Calculated properties

crystal  system  functional  remark  transition level above valence band of GaAs (0/-1) [eV]  transition level below conduction band of GaAs (0/-1) [eV]  transition level above valence band of amorphous HfO2 (0/-1) [eV]  transition level below conduction band of amorphous HfO2 (0/-1) [eV]  transition level above valence band of GaAs (-1/-2) [eV]  transition level below conduction band of GaAs (-1/-2) [eV]
gallium on the arsenic site near the HfO<sub>2</sub>/GaAs(110) interface  1.1 Å into the GaAs from interface 1, the upper (110) face of GaAs against HfO2, at a site bonded to 3 Ga + 1 Hf  HSE06  one site in one model; not converged with the cell's size; this method missed its lab check  0.99  0.26  4.47  1.09  1.04  0.21